Calculated properties

- ZnNiCoGe (space group F-43m), (110) slab, 6.0-Å-thick slab: MACE-MPA-0 (machine-learned potential) surface energy 1.07 J/m²
- LiYF4 (space group I41/a), (001) surface, 5.3 Å film: hybrid DFT (HSE06) surface energy 0.66 J/m²
- Ga4Ir2Sc (space group R-3m), (0001) slab, 20.7-Å-thick slab: DFT (LDA) (remark: doubtful: it includes the strain energy of another functional's geometry) surface energy 1.60 J/m²
- Mg3Y3Au2Cu (space group P-62m), (10-10) surface, 13.0 Å film: DFT (r2SCAN) surface energy 1.31 J/m²
- PtPd5 (space group P-6m2), (11-20) surface, 6.8 Å film: DFT-PBEsol surface energy 1.96 J/m²
- Nb2CSb (space group R-3m), (11-20) slab, 8.2-Å-thick slab: DFT (r2SCAN) surface energy 1.93 J/m²
- Zn2CdS2Se (space group R3m), (11-20) slab, 9.8-Å-thick slab: DFT (LDA) (remark: doubtful: it includes the strain energy of another functional's geometry) surface energy 0.40 J/m²
- Mo8W2Ta (space group C2/m), (110) slab, 8.3-Å-thick slab: r2SCAN+SOC (remark: doubtful: it includes the strain energy of another functional's geometry) surface energy 3.44 J/m²
- ordered MgSe0.25Te0.75 (space group R3m), (11-20) slab, 6.7-Å-thick slab: hybrid DFT (HSE06) surface energy 0.38 J/m²
- CuPt2 (space group I4/mmm), (001) slab, 16.7-Å-thick slab: SCAN+rVV10 (remark: doubtful: it includes the strain energy of another functional's geometry) surface energy 2.43 J/m²
- V2Ti3ZrC6 (space group C2/m), (100) slab, 13.7-Å-thick slab: hybrid DFT (HSE06) (remark: doubtful: it includes the strain energy of another functional's geometry) surface energy 3.64 J/m²
- Ir2GdSi2 (space group I4/mmm), (100) slab, 6.1-Å-thick slab: SevenNet-0 (machine-learned potential) (remark: not the ground state) surface energy 1.55 J/m²
- Fe3Mn2 (space group C2/m), (100) slab, 5.7-Å-thick slab: MEAM (force field) surface energy 1.88 J/m²
- AlCoTi (space group P-62m), (10-10) slab, 13.9-Å-thick slab: DFT (r2SCAN) surface energy 2.23 J/m²
- MgHg3Te4 (space group R3m), (11-20) surface, 6.9 Å film: HSEsol (remark: doubtful: it includes the strain energy of another functional's geometry) surface energy 0.25 J/m²
- Pd8Fe2Cr (space group C2/m), (001) slab, 11.6-Å-thick slab: HISS (remark: not the ground state; doubtful: it includes the strain energy of another functional's geometry) surface energy 1.55 J/m²
- Pt4CoFe3 (space group P4/mmm), (110) slab, 7.6-Å-thick slab: EAM (force field) surface energy 2.65 J/m²
- Sc3CP (space group Cmcm), (110) slab, 6.6-Å-thick slab: DFT (r2SCAN) surface energy 1.72 J/m²
- Mo4Ta3 (space group R-3m), (0001) slab, 19.5-Å-thick slab: DFT-PBEsol surface energy 3.76 J/m²
- In2Mg2Ca2Ba (space group R-3m), (11-20) slab, 7.6-Å-thick slab: hybrid DFT (HSE06) (remark: doubtful: it includes the strain energy of another functional's geometry) surface energy 0.69 J/m²
- V3Ti2Si4 (space group P2_1/c), (010) slab, 6.4-Å-thick slab: hybrid DFT (HSE06) (remark: doubtful: it includes the strain energy of another functional's geometry) surface energy 2.74 J/m²
- Zn3SSe2 (space group I-4m2), (100) slab, 7.8-Å-thick slab: r2SCAN+D4 (remark: doubtful: it includes the strain energy of another functional's geometry) surface energy 0.54 J/m²
- Al3Mn4Ta (space group P4/mmm), (110) slab, 8.5-Å-thick slab: DFT-PBEsol surface energy 2.18 J/m²
- Zn4HgS2Te3 (space group R3m), (11-20) slab, 8.3-Å-thick slab: mBEEF (remark: doubtful: it includes the strain energy of another functional's geometry) surface energy 0.11 J/m²
- SnPt2Y (space group P6_3/mmc), (10-10) slab, 11.7-Å-thick slab: SOGGA (remark: doubtful: it includes the strain energy of another functional's geometry) surface energy 1.87 J/m²
- HfCuGe2 (space group P4/nmm), (101) surface, 6.9 Å film: PET-OMat-S (machine-learned potential) surface energy 1.40 J/m²
- ScZrRh2 (space group Fm-3m), (110) surface, 9.1 Å film: HSEsol (remark: doubtful: it includes the strain energy of another functional's geometry) surface energy 1.64 J/m²
- ordered Sn0.5Ge3.5C (space group I-4m2), (100) slab, 3.7-Å-thick slab: HISS (remark: doubtful: it includes the strain energy of another functional's geometry) surface energy 0.76 J/m²
- cubic FeAgCs2Cl6, (110) slab, 10.7-Å-thick slab: r2SCAN+rVV10 (remark: not the ground state; doubtful: it includes the strain energy of another functional's geometry) surface energy 0.33 J/m²
- Ir4Co5 (space group I4/mmm), (100) surface, 7.7 Å film: DFT-PBEsol surface energy 3.27 J/m²
- Al2Cu2Ag (space group P4/mbm), (100) slab, 10.7-Å-thick slab: DFT-PBEsol surface energy 1.28 J/m²
- AlBN2 (space group Pc), (010) surface, 5.6 Å film: hybrid DFT (HSE06) surface energy 2.35 J/m²